DFT results

Within HSE06, Cd3Zn2MgSe3Te3 [Cm] is found to have a mh* (harmonic average over directions) of 0.280 m0 and a mixing energy relative to MgCdSeTe and ZnCdSeTe in the R3m structure of 0.289 meV atom⁻¹.
Pb5SnS4Se2 [P-3m1] was studied in r2SCAN (remark: doubtful), where its mh* (harmonic average over directions) equals 0.126 m0.
Within PBEsol, Li2Cs3I5 [Imm2] is found to have a mh* (harmonic average over directions) of 0.900 m0, an arithmetic mean of the Voigt and Reuss shear moduli of 6.33 GPa, a Young's modulus E in the Hill approximation of 16.26 GPa, a Voigt-Reuss-Hill Poisson ratio ν_VRH of 0.284 and a longitudinal wave velocity of the polycrystalline aggregate of 2.196 km s⁻¹.
TeSeO6 [Pnn2] was studied in AK13, where its mh* (harmonic average over directions) equals 2.822 m0.
Within r²SCAN+D3(BJ)-ATM, ZrHfS3Se [Cm] is found to have a mh* (harmonic average over directions) of 0.371 m0.
Zn5S4Se [I-4] was studied in PBEsol, where its mh* (harmonic average over directions) equals 0.330 m0, its arithmetic mean of the Voigt and Reuss shear moduli equals 33.45 GPa, its Young's modulus E in the Hill approximation equals 87.50 GPa, its C11 equals 112.6 GPa and its C12 equals 52.87 GPa.
Within rVV10, Ge6SSeTe4 [P3m1] is found to have a mh* (harmonic average over directions) of 0.313 m0, an arithmetic mean of the Voigt and Reuss shear moduli of 18.86 GPa, a Young's modulus E in the Hill approximation of 47.96 GPa, a C11 of 83.98 GPa and a C12 of 24.69 GPa.
LaAs2O4Br [P4/mmm] was studied in LDA, where its mh* (harmonic average over directions) equals 0.886 m0.
PdKRbBr2Cl2 [P2/m] was studied in AM05 (remark: doubtful), where its mh* (harmonic average over directions) equals 3.272 m0.
MgSbS2I [C2/m] was studied in PBEsol, where its mh* (harmonic average over directions) equals 0.591 m0, its arithmetic mean of the Voigt and Reuss shear moduli equals 24.91 GPa, its Young's modulus E in the Hill approximation equals 61.80 GPa, its highest phonon frequency at q = 0 for the cell used in the calculation equals 319.3 cm⁻¹, its Voigt-Reuss-Hill Poisson ratio ν_VRH equals 0.240 and its longitudinal wave velocity of the polycrystalline aggregate equals 3.983 km s⁻¹.
Within WC, Zn2SiO4 (zinc silicate) [Cmmm] (remark: doubtful) is found to have a mh* (harmonic average over directions) of 1.788 m0.
Within HSE06, NaRb5C2O6F2 [Pm] (remark: doubtful) is found to have a mh* (harmonic average over directions) of 6.496 m0.